Calculated properties

Within r2SCAN ΔSCF, an O atom (of a hydroxyl; neighbours Zn at 1.99 Å (which has 5 O), Ga at 2.01 Å (5 O), Zn at 2.25 Å (4 O); H at 0.989 Å; 0.99 Å from the defect) at interstitial H (charge +1; as a hydroxyl; nearest metals Ga at 2.5 Å, Zn at 2.5 Å, Zn at 2.7 Å, Ga at 2.7 Å and Ga at 2.8 Å) in amorphous InGaZnO4 (remark: a learned potential made the glass; includes a lasting rearrangement of the glass; without the cell's charged background, about 0.2 eV higher per unit of positive charge) is found to have a core-level O 1s binding-energy shift (relative to its element's mean in the defect-free film) of 1.06 eV.